Calculated properties

HSE06+SOC gives free holes in Sr3GeO5 (P4/ncc) a S (300 K, doping 1e+18 cm⁻³) of 802 uV/K, a S (300 K, doping 1e+19 cm⁻³) of 603 uV/K, a S (300 K, doping 1e+20 cm⁻³) of 405 uV/K and a S (300 K, doping 1e+21 cm⁻³) of 207 uV/K. r2SCAN+SOC gives free holes in strontium copper tantalum sulfide (SrCuTaS4) (P21/m) a S (300 K, doping 1e+18 cm⁻³) of 649 uV/K, a S (300 K, doping 1e+19 cm⁻³) of 451 uV/K, a S (300 K, doping 1e+20 cm⁻³) of 258 uV/K and a S (300 K, doping 1e+21 cm⁻³) of 102 uV/K. HSE06+SOC gives free holes in matlockite (lead chlorofluoride) (P4/nmm) a S (300 K, doping 1e+18 cm⁻³) of 682 uV/K, a S (300 K, doping 1e+19 cm⁻³) of 484 uV/K, a S (300 K, doping 1e+20 cm⁻³) of 287 uV/K and a S (300 K, doping 1e+21 cm⁻³) of 105 uV/K. r2SCAN+SOC predicts that free holes in CaGeSe2 (Pm) (remark: The undoped crystal's own electrons and holes change the coefficient by 10 μV/K or more up to 10¹⁸ per cm³ at 900 K, and the second set's often at heavier doping and lower temperature too. Those values hang on the gap, and on giving electrons and holes the same relaxation time. r2SCAN usually makes a gap too narrow. HSE06 gives these bands a gap of 1.05 eV) has a S (300 K, doping 1e+18 cm⁻³) of 363 uV/K, a S (300 K, doping 1e+19 cm⁻³) of 195 uV/K, a S (300 K, doping 1e+20 cm⁻³) of 108 uV/K and a S (300 K, doping 1e+21 cm⁻³) of 36 uV/K.